Computed values

When *IrF6 → *IrF5 + *F on Ir(211) predosed with oxygen to 7.3 atoms nm⁻² (1.09 nm² surface supercell) is calculated with RPBE//rev-vdW-DF2 (remark: the layer rearranges into a higher form than its reference, and a lower one may exist; any barrier to entering the layer is left out), the apparent activation energy relative to the gas-phase reactant is 1.05 eV.
When the dissociation of adsorbed WO2Cl2 into adsorbed WOCl2 and O on H-covered, Si-terminated tetragonal WSi2(112) (7.2 H nm⁻²) (1.24 nm² surface supercell) is calculated with optB88-vdW//rev-vdW-DF2 (remark: the same calculation in rev-vdW-DF2 missed its lab check on clean surfaces' barriers), the apparent activation energy relative to the gas-phase reactant is -1.74 eV and the coverage-induced shift of the transition-state energy from its clean-surface value, both relative to the gas phase is 0.20 eV.
We ran r²SCAN+rVV10//rev-vdW-DF2 on Ru(CO)4(a) → Ru(CO)3(a) + CO(a) on hydrogen-precovered ruthenium (0001) at 9.8 H nm⁻² (1.02 nm² surface supercell) (remark: the same calculation in rev-vdW-DF2 missed its lab check on clean surfaces' barriers) and found that its apparent activation energy relative to the gas-phase reactant is -3.82 eV.
We ran r²SCAN+rVV10//rev-vdW-DF2 on the reaction Cu(acac)2* → Cu(CH3C(O)CHC(CH2)O)(acac)* + H* on Al-terminated θ-CuAl2(001) precovered with 5.5 CH3 per nm² (1.83 nm² cell, acac: acetylacetonate) (remark: the same calculation in rev-vdW-DF2 missed its lab check on clean surfaces' barriers; the surface itself rearranges; the layer rearranges into a higher form than its reference, and a lower one may exist; any barrier to entering the layer is left out) and found that its apparent activation energy relative to the gas-phase reactant is -2.63 eV.
When H transfer to the surface (Si3H8* → SiH3SiHSiH3* + H*) on the Si-terminated NbSi2(10-12) slab with a preadsorbed Cl layer of 9.1 atoms nm⁻² (1.53 nm² surface supercell) is calculated with RPBE//rev-vdW-DF2 (remark: the layer has a lower arrangement that the search missed; the barrier may be too high, as the path starts above the reactants' lowest state; the surface itself rearranges; the layer rearranges into a higher form than its reference, and a lower one may exist; the search may have missed a lower arrangement of the layer; may include a further rebuilding of the surface), the apparent activation energy relative to the gas-phase reactant is 3.05 eV.
When the reaction Ti(CH3)2Cp2* → Ti(CH2)(CH3)Cp2* + H* on Si-terminated C54-TiSi2(111) precovered with 8.8 Cl per nm² (1.82 nm² surface supercell) is calculated with optB88-vdW//rev-vdW-DF2 (remark: the same calculation in rev-vdW-DF2 missed its lab check on clean surfaces' barriers; the barrier may be far too high, as the path may not begin at the reactant's lowest pose; the surface itself rearranges; counts from the reactant's rearranged layer; the top may be too high, as its layer is in a higher form than the reactant's; may include a further rebuilding of the surface; only an estimate, as no saddle converged), the apparent activation energy relative to the gas-phase reactant is 2.09 eV.
When Si3H8(ads) → SiH3SiHSiH3(ads) + H(ads) on Si-terminated IrSi(011), axes b < a < c, at an Cl precoverage of 8.9 nm⁻² (1.57 nm² surface supercell) is calculated with r²SCAN+rVV10//rev-vdW-DF2 (remark: the same calculation in rev-vdW-DF2 missed its lab check on clean surfaces' barriers; any barrier to entering the layer is left out), the apparent activation energy relative to the gas-phase reactant is 0.27 eV.
We ran rev-vdW-DF2 on H abstraction from CH3CH2I* forming CH3CHI* and H* on Rh(111) functionalized with 1.9 acac per nm² (1.57 nm² cell, acac: acetylacetonate) (remark: this method missed its lab check on clean surfaces' barriers; any barrier to entering the layer is left out) and found that its apparent activation energy relative to the gas-phase reactant is -0.40 eV.
When the reaction SiCl2* → SiCl* + Cl* on Si-terminated Mo3Si(110) precovered with 4.4 Cl per nm² (1.35 nm² cell) is calculated with r²SCAN+rVV10//rev-vdW-DF2 (remark: the same calculation in rev-vdW-DF2 missed its lab check on clean surfaces' barriers; any barrier to entering the layer is left out), the apparent activation energy relative to the gas-phase reactant is -2.36 eV.
We ran rev-vdW-DF2 on the surface reaction SiH2I2* → SiHI2* + H* on silicon-terminated CoSi2(111) precovered with 3.4 acac/nm² (1.49 nm² cell, acac: acetylacetonate) (remark: this method missed its lab check on clean surfaces' barriers; the layer has a lower arrangement that the search missed; the surface itself rearranges; counts from the reactant's rearranged layer; the top may be too high, as its layer is in a higher form than the reactant's) and found that its apparent activation energy relative to the gas-phase reactant is 0.94 eV.
We ran r²SCAN+rVV10//rev-vdW-DF2 on the reaction AlCl3* → AlCl2* + Cl* on Al/Ir-terminated IrAl(110) precovered with 9.8 F per nm² (1.02 nm² cell) (remark: the same calculation in rev-vdW-DF2 missed its lab check on clean surfaces' barriers; the layer has a lower arrangement that the search missed; the surface itself rearranges; counts from the reactant's rearranged layer; the search may have missed a lower arrangement of the layer; may include a further rebuilding of the surface; any barrier to entering the layer is left out) and found that its apparent activation energy relative to the gas-phase reactant is -2.52 eV.
We ran optB88-vdW//rev-vdW-DF2 on Al(CH3CH(CH2)CH3)3* → Al(CH3CH(CH2)CH3)2* + CH3CH(CH2)CH3* on Al/Ni-terminated NiAl(110) with 1.8 CH2CHCH2 nm⁻² preadsorbed (1.64 nm² surface supercell) (remark: the same calculation in rev-vdW-DF2 missed its lab check on clean surfaces' barriers; the barrier may be too high, as the path starts above the reactants' lowest state; the saddle has no imaginary mode on a rigid slab; the layer rearranges into a higher form than its reference, and a lower one may exist; any barrier to entering the layer is left out) and found that its apparent activation energy relative to the gas-phase reactant is -1.07 eV.
We ran RPBE//rev-vdW-DF2 on *CH3CH(CH3)OH → *CH3CH(CH2)OH + *H on Mo(110) predosed with chlorine to 8.0 atoms nm⁻² (1.12 nm² surface supercell) (remark: the barrier may be too high, as the path starts above the reactants' lowest state; the layer rearranges into a higher form than its reference, and a lower one may exist) and found that its apparent activation energy relative to the gas-phase reactant is 2.77 eV and its coverage-induced shift of the transition-state energy from its clean-surface value, both relative to the gas phase is 1.93 eV.
When SiHCl3* → SiHCl2* + Cl* on Co/Si-terminated CoSi(100) with 1.3 iPr-amd per nm² (1.56 nm² cell, iPr-amd: N,N'-diisopropylacetamidinate) is calculated with r²SCAN+rVV10//rev-vdW-DF2 (remark: the same calculation in rev-vdW-DF2 missed its lab check on clean surfaces' barriers; any barrier to entering the layer is left out; the saddle is mainly another motion than the bond's breaking; the slab's lower magnetic state isn't used), the apparent activation energy relative to the gas-phase reactant is -0.37 eV.
When the reaction Pt(CH3)2(CO)2* → Pt(CH3)(CO)2* + CH3* on Si-terminated PtSi(011) (axes b < a < c) precovered with 17.7 Pt per nm² (1.58 nm² surface supercell) is calculated with RPBE//rev-vdW-DF2, the apparent activation energy relative to the gas-phase reactant is -0.25 eV.
When the reaction RhCl(CO)2* → RhCl(CO)* + CO* on Al/Rh-terminated RhAl(110) precovered with 5.9 CH3 per nm² (1.01 nm² surface supercell) is calculated with r²SCAN+rVV10//rev-vdW-DF2 (remark: the same calculation in rev-vdW-DF2 missed its lab check on clean surfaces' barriers; any barrier to entering the layer is left out), the apparent activation energy relative to the gas-phase reactant is -2.68 eV.
We ran RPBE//rev-vdW-DF2 on the reaction Ni(CH2CHCH2)(Cp)* → Ni(CH2CHCH)(Cp)* + H* on Ni-terminated δ-Ni2Si(100) (axes b < a < c) precovered with 7.6 H per nm² (1.05 nm² surface supercell) (remark: the barrier may be too high, as the path starts above the reactants' lowest state; the layer rearranges into a higher form than its reference, and a lower one may exist) and found that its apparent activation energy relative to the gas-phase reactant is 1.37 eV.
We ran r²SCAN+rVV10//rev-vdW-DF2 on the reaction NiCp(NO)* → Ni(NO)* + (Cp)* on Ni/Si-terminated NiSi(111) precovered with 5.2 CH3 per nm² (1.16 nm² surface supercell) (remark: the same calculation in rev-vdW-DF2 missed its lab check on clean surfaces' barriers; the layer rearranges into a higher form than its reference, and a lower one may exist; a lower path may have been missed) and found that its apparent activation energy relative to the gas-phase reactant is 0.98 eV.
When the reaction Ni(CH2CHCH2)(Cp)* → Ni(CH2CHCH)(Cp)* + H* on Si-terminated NiSi2(111) precovered with 5.2 I per nm² (1.15 nm² surface supercell) is calculated with RPBE//rev-vdW-DF2 (remark: the barrier may be too high, as the path starts above the reactants' lowest state; the barrier may be too low, as DFT didn't follow the whole path; any barrier to entering the layer is left out), the apparent activation energy relative to the gas-phase reactant is 1.90 eV.
We ran r²SCAN+rVV10//rev-vdW-DF2 on *SiH3CH3 decomposition to *CH3 + *SiH3 over the Si-terminated (10-12) facet of TaSi2 already covered by 7.9 Br adatoms per nm² (1.53 nm² surface supercell) (remark: the same calculation in rev-vdW-DF2 missed its lab check on clean surfaces' barriers; the layer has a lower arrangement that the search missed; the surface itself rearranges; the layer rearranges into a higher form than its reference, and a lower one may exist; may include a further rebuilding of the surface) and found that its apparent activation energy relative to the gas-phase reactant is 3.95 eV.
We ran optB88-vdW//rev-vdW-DF2 on the reaction Al(C2H5)3* → Al(C2H5)2* + C2H5* on Al-terminated RuAl(100) precovered with 7.4 CO per nm² (1.07 nm² surface supercell) (remark: the same calculation in rev-vdW-DF2 missed its lab check on clean surfaces' barriers; the barrier may be too high, as the path starts above the reactants' lowest state; the surface itself rearranges; the layer rearranges into a higher form than its reference, and a lower one may exist; any barrier to entering the layer is left out; an earlier saddle may be higher) and found that its apparent activation energy relative to the gas-phase reactant is -0.58 eV.